DFT results

WS$_2$, sheet / PBE / conduction band minimum below the vacuum level 3.9 eV
SnZnSe$_2$, sheet / PBE (remark: doubtful) / conduction band minimum below the vacuum level 4.8 eV
ordered In$_{0.5}$Ga$_{0.5}$Se, sheet / PBEsol (remark: doubtful) / conduction band minimum below the vacuum level 4.4 eV
Sn$_3$ZnO$_4$, sheet / HSE06@PBE (remark: doubtful) / conduction band minimum below the vacuum level 2.5 eV
ScBiSb$_2$Te$_6$, sheet, biaxial in-plane strain ε = +0.5% / PBEsol (remark: doubtful) / conduction band minimum below the vacuum level 4.1 eV
GeSe, sheet, +3% biaxial strain in its plane / PBEsol / conduction band minimum below the vacuum level 3.7 eV
SnSeS, sheet, +1.5% biaxial strain in its plane / RPBE / conduction band minimum below the vacuum level 5.3 eV
SrSn$_3$O$_4$, sheet / HSE06@PBE (remark: doubtful) / conduction band minimum below the vacuum level 1.2 eV
InSb$_3$Se$_4$Te$_2$, sheet / HSE06@PBE (remark: doubtful) / conduction band minimum below the vacuum level 4.6 eV
GaSbSe$_3$, sheet / RPBE (remark: doubtful) / conduction band minimum below the vacuum level 4.5 eV
ZrPtS2Se2, sheet / r2SCAN / conduction band minimum below the vacuum level 5.1 eV
HfSe2, sheet / HSE06 / conduction band minimum below the vacuum level 4.8 eV
GaSe, sheet, uniaxially strained in-plane by +3%, normal to a shortest lattice vector, remaining dimensions unchanged / PBE+D3 / conduction band minimum below the vacuum level 4.2 eV
P$_2$Te$_2$S, sheet / HSE06 / conduction band minimum below the vacuum level 3.7 eV
SnPbBi4Te8, sheet / r2SCAN (remark: doubtful) / conduction band minimum below the vacuum level 5.2 eV
BiSbSeTe$_2$, sheet / r2SCAN (remark: doubtful) / conduction band minimum below the vacuum level 4.3 eV
NbSeSCl$_2$, sheet / PBEsol / conduction band minimum below the vacuum level 3.8 eV
CdCl$_2$, sheet, uniaxial strain ε$_{yy}$ = +3%, y in-plane and ⊥ shortest lattice vector / PBE / conduction band minimum below the vacuum level 4.2 eV
GaTe, sheet, biaxial in-plane strain ε = -1% / PBEsol / conduction band minimum below the vacuum level 3.8 eV
ZnO, sheet / HSE06 / conduction band minimum below the vacuum level 3.2 eV
Al$_4$TeSe$_2$S, sheet / PBE0@PBE (remark: doubtful) / conduction band minimum below the vacuum level 3.2 eV
SnGeS$_2$Se$_2$, sheet / RPBE (remark: doubtful) / conduction band minimum below the vacuum level 5.6 eV
BN, sheet, -1% biaxial strain in its plane / PBEsol / conduction band minimum below the vacuum level 1.1 eV
Bi$_2$STe$_2$, sheet / PBE+D3 (remark: doubtful) / conduction band minimum below the vacuum level 5.0 eV